PBEsol run on trigonal SrMgCu2Si2 (space group No. 164), Ag_Mg defect, substitution level 1/4 finished: density of states within about 0.4 eV of the Fermi level = 0.400 states/eV per atom
r2SCAN+D3(BJ) run on ScSbSe3 (space group P21/m), sheet, 1 layer finished: calculated smallest direct gap = 1.288 eV
r2SCAN+rVV10 run on cubic V7Ru (space group No. 229), Mn_V defect (next to 8 V), substitution level 1/28 finished: density of states within about 0.4 eV of the Fermi level = 1.170 states/eV per atom
PBEsol run on hexagonal Ga2S3 (space group P61), Co substituting for Ga (site 1 of 2), 1 in 12 (remark: doubtful) finished: substitution energy = 2.1 eV
rev-vdW-DF2 run on NaN3 (space group R-3m), (10-10) surface, 7.4 Å film finished: ionization energy = 4.1 eV
BEEF-vdW run on padmaite (PdBiSe), Ni_Pd defect, substitution level 1/8 finished: density of states within about 0.4 eV of the Fermi level = 0.429 states/eV per atom
r2SCAN run on tetragonal In2Ga2AlAs5 (space group No. 119), (100) facet, 6.2 Å thick film finished: surface energy = 0.7 J/m2
MACE-MPA-0 (machine-learned potential) run on cubic YScIrNi (space group No. 216), (110) facet, 4.6 Å thick film finished: surface energy = 1.0 J/m2
vdW-DF3-opt1 run on tetragonal double perovskite strontium zinc tungstate, (100) facet, 11.1 Å thick film finished: ionization energy = 5.8 eV
HSE06 run on rhombohedral CaRuO3 (calcium ruthenium trioxide) (space group No. 167), (11-20) facet, 8.2 Å thick film (remark: doubtful) finished: ionization energy = 5.2 eV
HSE06 run on Tl2AlF5 (space group Cmcm), Hg substituting for Tl, 1 in 8 finished: lattice constant a = 9.048 Å, lattice constant b = 8.985 Å, lattice constant c = 7.454 Å, mean distance from the doped site to its 10 nearest neighbours = 3.014 Å, change in volume per atom = -0.423 %
r2SCAN run on Sr2Sn2Bi (space group Cmmm), (110) surface, 4.4 Å film finished: work function = 3.4 eV
LDA run on monoclinic NiCuS4 (space group No. 15), ultrathin sheet, 2-layer finished: work function = 5.2 eV
vdW-DF-cx run on tetragonal W2B (tungsten hemiboride) (space group No. 140), Al_W defect, substitution level 1/16 (remark: doubtful: it includes the strain energy of another functional's geometry) finished: substitution energy = 0.3 eV
HSE06 run on Cs2NaAlF6 (space group Fm-3m), neutral Al vacancy, 40-atom cell, from the pure elements (remark: doubtful: it includes the strain energy of another functional's geometry) finished: defect formation energy = 20.9 eV
r2SCAN+SOC run on La6Sn2NO (space group Fm-3m), P substituting for N, 1 in 4 finished: density of states within about 0.4 eV of the Fermi level = 0.772 states/eV per atom